Calculated properties

When the point defect Co_Fe in As2 Fe1 U1 (space group P4/nmm, #129) (25% Co) is calculated with LDA (remark: doubtful), the net spin magnetic moment per cell is 1.016 μB and the max. atomic spin moment ms is 0.551 μB.
When the neutral point defect V_Ge (next to 4 Si) in Ge1 Si2 (space group Fmmm, #69) (60-atom cell) is calculated with r2SCAN, the computed occupied-unoccupied gap is 0.000 eV.
We ran LDA on the point defect C_N (site 3 of 4) in As1 In6 N4 P1 (space group P3m1, #156) (1 in 12) (remark: doubtful: it includes the strain energy of another functional's geometry) and found that its energy of substitution is 2.83 eV.
We ran r2SCAN on the (010) Hf1 Nb1 Ni1 Si2 surface (space group C2/m, #12) (3.8 Å film) and found that its average nearest-neighbor distance is 2.435 angstrom, its film thickness measured between the outermost atomic centers is 2.443 angstrom and its shortest nearest-neighbor distance is 2.319 angstrom.
We ran vdW-DF-cx on a (0001)-oriented film of La1 Mg3 (about 8 Å thick) and found that its computed band gap is 0.00 eV.
We ran HSE06 on the (110) Ba1 Ir1 P1 surface (space group Cmce, #64) (9.1 Å film) (remark: doubtful: it includes the strain energy of another functional's geometry) and found that its E_surf is 0.88 J m-2.
When the (100) Co1 Ni1 Zr2 surface (space group P21/m, #11) (9.8 Å film) is calculated with HSE12, the WF is 3.87 eV.
We ran PBEsol on the (100) surface of FrAuSe (space group Cmcm) (10.9 Å film) and found that its ionization energy is 4.06 eV.